{"formula": "α-cristobalite SiO2(101) with 4.9 single silanols per nm²", "case": "band of the torsion of OH bonded to Si (2 modes per cell) at the reacting site before the step O-HfCl3* + glycol → O-HfCl2(OCH2CH2OH)* + HCl (earlier: HfCl4 binds at O-H and loses Cl as HCl), 1.6 nm² cell", "xc": "rev-vdW-DF2", "remark": "not checked against measurements; less sure, as it couples to atoms that were held", "IR band intensity per simulation cell (electric field along the surface normal) [km/mol]": 17}